compound & space group & system & method & share of the lattice thermal conductivity that is tunnelling between modes at 300 K by the Boltzmann equation in a learned potential [%] & share of the heat-carrying phonons' scattering that is by four-phonon collisions at 300 K by the Boltzmann equation in a learned potential [%] & free path beyond which half of the heat is carried at 300 K by the Boltzmann equation in a learned potential [nm] & lattice thermal conductivity along a at 300 K by the Boltzmann equation in a learned potential [W/(m K)] & lattice thermal conductivity along b at 300 K by the Boltzmann equation in a learned potential [W/(m K)] & lattice thermal conductivity along c at 300 K by the Boltzmann equation in a learned potential [W/(m K)] \\
\hline
zinc nickel manganese oxide ZnNiMnO$_{4}$ & P4$_{3}$22 & temperature: 300, grain: 20 & Boltzmann equation in PET-OMat, on a structure that the potential relaxed and DFT didn't & 1.91 & 3.4 & 159.5 & 20.50 & 20.50 & 22.70 \\